At the r2SCAN level, orthorhombic Ni<sub>2</sub>Ge shows a highest phonon frequency of 296 cm-1, a mean phonon frequency of 182 cm-1, a Debye temperature of the mean phonon frequency of 349 K, a widest phonon gap of 0 cm-1, a zero point energy of 33.8 meV/atom and an isochoric specific heat at 298 K of 0.367 J/(g K).

According to r2SCAN, CaWO<sub>4</sub> in P2/c, no. 13 has a nearest neighbours (W–O) of 1.78 Å and a nearest neighbours (Ca–O) of 2.29 Å.

According to r2SCAN, RbGdW<sub>2</sub>O<sub>8</sub> in C2/c, no. 15 has a mean on site force constant (Rb) of 53 N/m, a mean on site force constant (Gd) of 195 N/m, a mean on site force constant (W) of 817 N/m and a mean on site force constant (O) of 255 N/m.

At the r2SCAN+rVV10 and HSE06 level, K<sub>2</sub>TcI<sub>6</sub> in P2<sub>1</sub>/c, no. 14 shows an electronic permittivity of 4.74, an ionic permittivity of 2.46, a refractive index of 2.18, a birefringence of 0.005, a reflectance below the gap of 0.137 and an electronic polarisability of 45.5 Å³ per formula unit.